Calculated properties

When the initial uptake of HfCl4 after the inhibitor trimethoxy(propyl)silane (100 Pa; a full layer wherever it stays) on amorphous MoO₃ surface (4.1 OH nm⁻²) representing the native oxide on Mo relative to the amorphous SiO₂ surface (4.1 OH nm⁻²) (10 Pa precursor partial pressure) is calculated with transition-state theory on ωB97M-V//r2SCAN+rVV10 (no better than guessing on published processes) (remark: r2SCAN+rVV10 missed its lab check on sticking probabilities; first steps on ideal surfaces, not a film's selectivity; one patch of a glass that a learned potential made; the slab has a lower form; this approach missed its lab check on selectivity; uptake on oxidised Mo is rough), the log10 of the uptake rate ratio, surface-oxidized Mo versus SiO₂, 150 °C is -0.2.